Computed values

At the HSE06 (partly with r²SCAN force constants) + T-matrix and Boltzmann transport level, a Ga(C) center in 3C-carborundum (F4̄3m, no. 216) (charge +1, 2 unpaired electrons, no free-carrier scattering, 1e20 defects/cm³) (remark: the same calculation in r2SCAN missed its lab check on dopants that give free carriers; the defect's scattering is probably a little low; leaves out scattering by the defect's spin or reorientation; may not be converged in the phonon mesh; rough, as its electronic state depends on the k-points) shows a κ_L (300 K, boundary MFP 20 nm) of 26.8 W m-1 K-1, a κ_L (300 K, boundary MFP 100 nm) of 51.7 W m-1 K-1 and a κ_L (300 K, boundary MFP 1000 nm) of 77.9 W m-1 K-1.